DFT results

compound	case	theory	remark	result
polar orthorhombic Hf0.5Zr0.5O2 whose cation sites are 6.25% Ga and 6.25% Sc, with 3.12% of the O sites vacant to compensate	stress-free, Hf14Zr14Ga2Sc2O62 SQS supercell, one configuration	PBEsol	a more distorted form of the stress-free polar phase is lower	mean strain-clamped static permittivity, electronic plus ionic 25.5; static k value along the long a-axis at fixed strain 21.2; static dielectric constant along b at fixed strain 25.5; static relative permittivity εr along the polar c-axis at constant strain 29.8
amorphous In-Ga-Zn-O (In:Ga:Zn = 1:2:1)	O atom (bonded to 3 Ga; 2.64 Å from the defect) at interstitial H (charge +1; as a hydroxyl; nearest metals Ga at 2.5 Å, Ga at 2.5 Å, In at 2.6 Å, Ga at 2.9 Å and Ga at 3.3 Å)	LAK on r²SCAN geometries	such values missed their lab check; a learned potential made the glass	NQCC C_Q for ¹⁷O 4.08 MHz
amorphous In-Ga-Zn-O (In:Ga:Zn = 1:3:6)	O atom (neighbours Ga at 1.87 Å (which has 4 O), Zn at 1.96 Å (4 O), In at 2.17 Å (6 O), Zn at 2.24 Å (5 O)), defect-free quenched configuration #3, spectral broadening 1 eV, measured ZnO peak used as the energy calibration standard	LAK with a full core hole on r²SCAN geometries	such values missed their lab check; a learned potential made the glass	rising-edge energy at 0.25 Mb in the O K-edge absorption spectrum 532.06 eV; O K-edge absorption centroid position in the 528–548 eV window 538.65 eV; energy of the 1st of 2 peaks in the oxygen K-edge X-ray absorption spectrum 534.2 eV; O K-edge XAS peak position (peak 2 of 2) 538.9 eV
lone W ad-atom directly on InP(110), with no layer in between	-	PBEsol	the same calculation in r2SCAN+rVV10 missed its lab check on metal adatoms; the adatom is metastable, as it's lower once it enters or rearranges the surface; it lies within the top layers, so is no ordinary adatom	Ead, free-atom reference (negative for exothermic adsorption) -5.275 eV